Compound, Symmetry, System, Functional, Remark, Result
Mn2As, -, "(100) film, about 7 Å thick, with Fe for the outermost Mn", GGA-PBEsol, -, mean NN distance 2.409 Å; thickness d from the bottommost to the topmost atom 5.656 Å; separation between a replacement atom and the closest atom in the rest of the thin film 2.374 Å
monoclinic CoV2Se4 (cobalt vanadium selenide), "C2/m, monoclinic", "(010) facet, 6.7 Å film", GGA-PBEsol, -, mean NN distance 2.320 Å; z_max − z_min of the slab's atomic positions 5.446 Å; smallest interatomic separation 2.238 Å
Ni, -, "(10-10)-cut slab, about 9 Å thick, with Cu for the outermost Ni", GGA-PBE, -, mean NN distance 2.476 Å; thickness d from the bottommost to the topmost atom 7.191 Å; separation between a replacement atom and the closest atom in the rest of the thin film 2.500 Å
tetragonal Mg-Sc-Ga compound MgSc2Ga2(100), "P4/mbm, tetragonal", 10.9 Å film, GGA-PBEsol, -, mean NN distance 2.725 Å; z_max − z_min of the slab's atomic positions 9.541 Å; smallest interatomic separation 2.538 Å
hexagonal Co-Cu compound CoCu(10-10), "P63/mmc, hexagonal", 4.3 Å film, GGA-PBE, -, mean NN distance 2.383 Å; z_max − z_min of the slab's atomic positions 2.270 Å; smallest interatomic separation 2.303 Å
tetragonal YOF(100), -, 9.5 Å film, r²SCAN, -, mean NN distance 2.241 Å; z_max − z_min of the slab's atomic positions 7.743 Å; smallest interatomic separation 2.121 Å
orthorhombic TiOCl, "Pmmn, orthorhombic", "free-standing 2D crystal, 1 layer", r2SCAN+D3(BJ), -, mean NN distance 2.123 Å; thickness d from the bottommost to the topmost atom 5.027 Å; unit-cell parameter a 3.228 Å; unit cell dimension b 3.959 Å
monoclinic InGa4P5 (indium gallium phosphide), "Cm, monoclinic", "(010) facet, 5.8 Å film", r²SCAN, -, mean NN distance 2.352 Å; z_max − z_min of the slab's atomic positions 4.510 Å; smallest interatomic separation 2.310 Å
CuInSTe, R3m, "(11-20) surface, 8.4 Å film", GGA-PBEsol, -, mean NN distance 2.399 Å; z_max − z_min of the slab's atomic positions 7.316 Å; smallest interatomic separation 2.222 Å
alpha-MoTe2, -, "free-standing 2D crystal, 4 layers", rev-vdW-DF2, -, mean NN distance 2.729 Å; thickness d from the bottommost to the topmost atom 24.91 Å; mean interlayer distance 7.096 Å
rhombohedral Be2PI, "R3m, rhombohedral", "free-standing 2D crystal, 2 layers", PBE+D3(BJ), -, mean NN distance 2.171 Å; thickness d from the bottommost to the topmost atom 9.952 Å; mean interlayer distance 6.591 Å
monoclinic Cd4BeSe2Te3(010), "Cm, monoclinic", 6.5 Å film, r²SCAN, -, mean NN distance 2.534 Å; z_max − z_min of the slab's atomic positions 5.052 Å; smallest interatomic separation 2.136 Å
orthorhombic FeNiB2 (iron nickel boride), "Pmn21, orthorhombic", "(010) facet, 5.1 Å film", DFT-LDA, doubtful, mean NN distance 1.904 Å; z_max − z_min of the slab's atomic positions 3.911 Å; smallest interatomic separation 1.801 Å
monoclinic MoSeTe, "C2/m, monoclinic", "free-standing 2D crystal, 1 layer", rev-vdW-DF2, -, mean NN distance 2.600 Å; thickness d from the bottommost to the topmost atom 3.683 Å; unit-cell parameter a 3.422 Å; unit cell dimension b 5.911 Å
AlCu, P-6m2, "(11-20) surface, 4.1 Å film", r²SCAN, -, mean NN distance 2.447 Å; z_max − z_min of the slab's atomic positions 2.838 Å; smallest interatomic separation 2.391 Å
monoclinic BiSbTe3, "P21/m, monoclinic", "free-standing 2D crystal, 2 layers", PBE+D3(BJ), -, mean NN distance 3.029 Å; thickness d from the bottommost to the topmost atom 17.55 Å; mean interlayer distance 10.07 Å
rhombohedral AlInCTe(11-20), "R3m, rhombohedral", 7.2 Å film, GGA-PBEsol, -, mean NN distance 2.202 Å; z_max − z_min of the slab's atomic positions 6.839 Å; smallest interatomic separation 1.907 Å
chalcopyrite GaCuSe2(110), -, 4.0 Å film, GGA-PBE, -, mean NN distance 2.373 Å; z_max − z_min of the slab's atomic positions 2.846 Å; smallest interatomic separation 2.350 Å
hexagonal TiSSe, "P63mc, hexagonal", "free-standing 2D crystal, 3 layers", PBE+D3(BJ), -, mean NN distance 2.454 Å; thickness d from the bottommost to the topmost atom 14.87 Å; mean interlayer distance 5.936 Å
rutile-type IrO2(100), -, 11.2 Å film, GGA-PBEsol, -, mean NN distance 1.946 Å; z_max − z_min of the slab's atomic positions 10.86 Å; smallest interatomic separation 1.934 Å
monoclinic Ag-Al compound AgAl6(100), "C2/m, monoclinic", 13.0 Å film, GGA-PBEsol, -, mean NN distance 2.747 Å; z_max − z_min of the slab's atomic positions 12.23 Å; smallest interatomic separation 2.695 Å
reidite (ZrSiO4), I41/a, "(001) surface, 8.0 Å film", GGA-PBE, -, mean NN distance 1.750 Å; z_max − z_min of the slab's atomic positions 7.017 Å; smallest interatomic separation 1.676 Å
TiSiC2, R3m, "(11-20) surface, 8.0 Å film", GGA-PBE, -, mean NN distance 1.898 Å; z_max − z_min of the slab's atomic positions 6.626 Å; smallest interatomic separation 1.812 Å
AuCu3-type Sn3Y(111), -, 10.7 Å film, r²SCAN, -, mean NN distance 3.149 Å; z_max − z_min of the slab's atomic positions 8.231 Å; smallest interatomic separation 3.105 Å
monoclinic Nb-Mo compound Nb2Mo3(001), "C2/m, monoclinic", 13.7 Å film, r²SCAN, -, mean NN distance 2.665 Å; z_max − z_min of the slab's atomic positions 12.84 Å; smallest interatomic separation 2.534 Å
tetragonal LaSi2TaO8(100), "I-4m2, tetragonal", 6.9 Å film, GGA-PBEsol, -, mean NN distance 1.733 Å; z_max − z_min of the slab's atomic positions 6.030 Å; smallest interatomic separation 1.584 Å
monoclinic Ge2SSe, "P21/m, monoclinic", "free-standing 2D crystal, 1 layer", rev-vdW-DF2, -, mean NN distance 2.468 Å; thickness d from the bottommost to the topmost atom 2.504 Å; unit-cell parameter a 3.832 Å; unit cell dimension b 4.283 Å
trigonal Zr2HfCN2(10-10), "P-3m1, trigonal", 8.4 Å film, GGA-PBEsol, -, mean NN distance 2.137 Å; z_max − z_min of the slab's atomic positions 7.109 Å; smallest interatomic separation 2.016 Å
monoclinic InGaAlN3 (indium gallium aluminum nitride), "P21, monoclinic", "(100) facet, 4.9 Å film", GGA-PBEsol, -, mean NN distance 1.907 Å; z_max − z_min of the slab's atomic positions 3.164 Å; smallest interatomic separation 1.845 Å
monoclinic Mg2HgZnSe4 (magnesium mercury zinc selenide), "Cm, monoclinic", "(010) facet, 6.3 Å film", GGA-PBEsol, -, mean NN distance 2.482 Å; z_max − z_min of the slab's atomic positions 4.630 Å; smallest interatomic separation 2.371 Å
orthorhombic In5P2As2Sb(100), "Imm2, orthorhombic", 8.7 Å film, GGA-PBE, -, mean NN distance 2.621 Å; z_max − z_min of the slab's atomic positions 7.705 Å; smallest interatomic separation 2.549 Å
monoclinic Mn-Fe compound MnFe3(010), "C2/m, monoclinic", 3.6 Å film, DFT-LDA, doubtful, mean NN distance 2.207 Å; z_max − z_min of the slab's atomic positions 2.193 Å; smallest interatomic separation 2.061 Å